Formula, Symmetry, Case, Method, "r_min(K–N), charge state q = +4 [angstrom]", off-centre displacement of the K atom at charge +4 [angstrom], "r_min(K–N), charge state q = +3 [angstrom]", off-centre displacement of the K atom at charge +3 [angstrom], "r_min(K–N), charge state q = +1 [angstrom]", off-centre displacement of the K atom at charge +1 [angstrom]
monoclinic Al7BN8, No. 8, "K substitutional on B (K_B), ordered phase of the alloy", DD-RSH-CAM, 2.43, 1.06, 2.53, 0.93, 2.38, 0.10